- In₂Sn₂Bi₃ (space group Cmmm): r²SCAN+rVV10 In 5s partial density of states at the Fermi level per eV per In atom 0.19, In 5p partial density of states at the Fermi level per eV per In atom 0.33, Sn 5s partial density of states at the Fermi level per eV per Sn atom 0.096, Sn 5p partial density of states at the Fermi level per eV per Sn atom 0.51, Bi 6s partial density of states at the Fermi level per eV per Bi atom 0.050, Bi 6p partial density of states at the Fermi level per eV per Bi atom 0.52
- Y₂Fe₆Co₆P₇ (space group P6̄): r2SCAN μ_0M_s 0.17 T, electron spin polarisation at ε_F 68 %
- Sr₂ScPaS₆ (space group P2₁/c): r²SCAN+rVV10 Sc quadrupolar coupling constant C_Q (absolute value) 4.66 MHz, frequency of the uppermost Sc NQR line 0.994 MHz, EFG V_zz (Pa) 6.52 ×10²¹ V/m², EFG asymmetry parameter η at the Pa site 0.94
- CeAuIn (space group P-62m): r2SCAN average QTAIM atomic volume of Ce 22.2 Å^3, average QTAIM atomic volume of Au 28.4 Å^3, average QTAIM atomic volume of In 23.7 Å^3
- Ti₂Co₃Ni (space group R3̄m): r2SCAN EFG V_zz (Ti) -0.09 ×10²¹ V/m², EFG asymmetry parameter η at the Ti site 0.00, Ti quadrupolar coupling constant C_Q (absolute value) 0.542 MHz, frequency of the uppermost Ti NQR line 0.116 MHz, EFG V_zz (Co) -3.41 ×10²¹ V/m², EFG asymmetry parameter η at the Co site 0.77
- Ba₃BiAs (space group P2₁/c): r²SCAN+rVV10 shear modulus 12.1 GPa, Young modulus 31.3 GPa, ν 0.29, ρ 5.57 g/cm³, bulk modulus 22.6 GPa, elastic anisotropy (universal index) 2.5
- CaAuAl (space group Pnma): r2SCAN theoretical band-gap energy (incl. SOC) 0.00 eV
- YZnInSe3 (space group Cmcm): r²SCAN+rVV10 average QTAIM atomic volume of Y 14.9 Å^3, average QTAIM atomic volume of Zn 13.8 Å^3, average QTAIM atomic volume of In 28.4 Å^3, average QTAIM atomic volume of Se 33.2 Å^3
- PdAg₅ (space group Immm): r2SCAN average interband contribution to Im(ε) in the 800–2500 nm range 11
- Co₈Al (space group I4/mmm): r2SCAN μ_0M_s 1.61 T, electron spin polarisation at ε_F -50 %
- C₃H₃CuN₂ (space group P2₁/c): r²SCAN+rVV10 shifted to the HSE06 gap direct optical absorption onset E_onset at 1 μm⁻¹ 4.10 eV, theoretical E_onset − E_g 0.21 eV, direct optical absorption onset E_onset at 10 μm⁻¹ 4.22 eV, optical absorption coefficient for vertical transitions at a wavelength of 589 nm 0.00 per μm, maximum theoretical PV efficiency for a 0.5-micrometer-thick absorber (direct absorption only) 0.0 %
- AgInTe₂ (space group Pna2₁): r²SCAN+rVV10 Te 5s-band center vs. VBM (occupied states) -11.22 eV, number of 5p electrons per tellurium atom in filled states 4.5, Te 5p-band center vs. VBM (occupied states) -2.61 eV
- CrTe3 (space group P21/c): r²SCAN+rVV10 bulk modulus K 28 GPa
- NiRu₂Al₃ (space group P4/mmm): r2SCAN Bader partial charge averaged over Ni sites -1.40 e, Bader partial charge averaged over Ru sites -2.30 e, Bader partial charge averaged over Al sites 2.00 e
- Sr₃Mn₂WO₉ (space group P3̄m1): r²SCAN+U Sr 4d partial density of states at the Fermi level per eV per Sr atom 0.00, Mn 3d partial density of states at the Fermi level per eV per Mn atom 0.099, W 5d partial density of states at the Fermi level per eV per W atom 0.007, O 2p partial density of states at the Fermi level per eV per O atom 0.015
- LaPd₁₂Bi₃ (space group P4/mmm): r2SCAN ΔH_f -0.4 eV per atom
- Ba₂As₂O₇ (space group P1̄): r2SCAN valence-band separation E_v1 − E_v2 0.03 eV
- EuHfF₇ (space group P2₁): r2SCAN Bader partial charge averaged over Eu sites 2.38 e, Bader partial charge averaged over Hf sites 2.94 e, Bader partial charge averaged over F sites -0.76 e
- Na₂CdPdF₆ (space group P2₁/c): r2SCAN volume per atom 14 Å3/atom
- V3BrCl7 (space group Cm): r²SCAN+U+rVV10 shortest V–Cl bond length 2.35 angstrom, shortest V–Br bond length 2.60 angstrom
- BaZrV2O8 (space group C2/m): r²SCAN shifted to the HSE06 gap refractive index in the long-wavelength limit 1.93, ion-clamped dielectric constant 3.73, index of refraction at 589 nm 1.98, long-wavelength birefringence 0.063, birefringence at 589 nm 0.064, Abbe coefficient 26
- MnCo₄Ge₆ (space group I4̄2m): r2SCAN number of 4p electrons per germanium atom in filled states 2.8, DOS-weighted average of E − E_F over occupied Ge 4p states -4.22 eV
- ordered K₀.₅Na₀.₅VO₃ (space group C2/c): HSE06 theoretical direct gap E_g^dir 4.87 eV, theoretical band-gap energy (incl. SOC) 4.87 eV
- Na6O(AsO4)Cl (space group F-43m): r²SCAN+SOC r2SCAN+SOC band gap 2.64 eV
- Zr₃Zn₄Al₂ (space group C2/m): r2SCAN (remark: metallic, and in good metals electrons carry most of the heat) K/μ 1.35, longitudinal acoustic velocity 6.06 km s⁻¹, shear sound velocity 3.70 km s⁻¹, average sound speed v_avg 4.09 km s⁻¹, characteristic Debye temperature Θ 470 K, minimum lattice thermal conductivity 1.1 W m⁻¹ K⁻¹
- HfZr₅Rh₆ (space group C2/m): r2SCAN average interband contribution to Im(ε) in the 800–2500 nm range 34
- Lu₂HfIr₃ (space group P4/mmm): r2SCAN ħω_p (intraband, unscreened) 4.78 eV, lowest bare plasma energy over all polarisations 3.44 eV, ħω of the lowest plasmon 13.81 eV, −ε_1/ε_2 at 633 nm 0.40, solar absorptance of an opaque sample 41 %, fraction of daylight transmitted by a 10-nm-thick film 38 %
- TaNb₄Pt (space group P2₁/m): r2SCAN ε″ (interband, 3 eV) 18, ε″ (interband, 5 eV) 14
- In₃ZrSe₆ (space group P2₁/m): r²SCAN+rVV10 Bader partial charge averaged over In sites 1.01 e, Bader partial charge averaged over Zr sites 2.00 e, Bader partial charge averaged over Se sites -0.84 e
- ZrGeF₆ (space group P2/c): r²SCAN+rVV10 shifted to the HSE06 gap refractive index in the long-wavelength limit 1.68, ion-clamped dielectric constant 2.83, index of refraction at 589 nm 1.71, long-wavelength birefringence 0.053, birefringence at 589 nm 0.058, Abbe coefficient 44
- Sr₈Ga₂Sn (space group C2/m): r2SCAN maximum ρλ over the transport axes 88.1 ×10⁻¹⁶ Ω m², degree of spin polarization of the current 85 %
- CsMnSe2 (space group Immm): r²SCAN+rVV10 shifted to the HSE06 gap RI at 589 nm (along a) 2.00, n_b(589 nm) 1.52, RI at 589 nm (along c) 2.23